According to DFT-r2SCAN, As on Ga's site at the As core of the 90° Shockley partial in cubic GaAs [F-43m] (Burgers vector 1/6⟨112⟩, line along ⟨110⟩, glide plane (111), core structure: glide set, with the double-period reconstruction, one defect per 16.0 Å of line) (remark: this method missed its lab check in Si; includes the potential of a charged line, which depends on the cell) has a binding energy to the dislocation (positive = attractive) at a Fermi level 0.2 eV above the VBM of 0.72 eV and a binding energy to the dislocation (positive = attractive) at a Fermi level 0.82 eV above the VBM of 2.03 eV.